r²SCAN+rVV10 run on rhombohedral AlTi2N (R3m, rhombohedral) finished: electronic DOS in a window of about ±0.2 eV centered on the Fermi energy = 0.438 states/eV per atom, ⟨vF⟩ = 3.845 10⁵ m/s, direction-averaged Drude plasma frequency = 3.895 eV, ωp (basal plane) = 4.289 eV, bare c-axis plasma frequency ωp,c = 2.951 eV, ρ0λ averaged over transport directions = 14.18 10⁻¹⁶ Ω m²
HSE run on RhCu2Ga (P4/mmm), +2% uniaxial strain along [110] finished: electronic DOS in a window of about ±0.2 eV centered on the Fermi energy = 0.170 states/eV per atom, ⟨vF⟩ = 8.430 10⁵ m/s, E(ε) − E(0) = 3.814 meV/atom, uniaxial stress σ (positive in tension) = 4.696 GPa
OFR2 run on HfMnAu4 (C2/m) finished: electronic DOS in a window of about ±0.2 eV centered on the Fermi energy = 0.348 states/eV per atom, spin polarization near the Fermi level = 23.45 %, largest single-site spin moment (m_max) = 4.111 Bohr magnetons
r²SCAN+SOC run on L12 SnNi3 finished: electronic DOS in a window of about ±0.2 eV centered on the Fermi energy = 0.668 states/eV per atom, ⟨vF⟩ = 1.482 10⁵ m/s
GGA-PBEsol run on monoclinic VCsS2 (C2/c, monoclinic) finished: electronic DOS in a window of about ±0.2 eV centered on the Fermi energy = 0.576 states/eV per atom, spin polarization near the Fermi level = -48.60 %, Hill shear modulus = 9.39 GPa, modulus of elasticity (Hill average) = 24.41 GPa, largest single-site spin moment (m_max) = 0.334 Bohr magnetons, VRH Poisson's ratio = 0.300
GGA-PBEsol run on monoclinic HfMn2GeN4 (Cm, monoclinic) (remark: not the ground state) finished: electronic DOS in a window of about ±0.2 eV centered on the Fermi energy = 0.198 states/eV per atom, spin polarization near the Fermi level = 69.59 %, largest single-site spin moment (m_max) = 3.874 Bohr magnetons
r²SCAN run on C49 HfGe2 finished: electronic DOS in a window of about ±0.2 eV centered on the Fermi energy = 0.264 states/eV per atom
TPSS run on cubic SnAlPt (F-43m, cubic) finished: electronic DOS in a window of about ±0.2 eV centered on the Fermi energy = 0.349 states/eV per atom, ⟨vF⟩ = 9.761 10⁵ m/s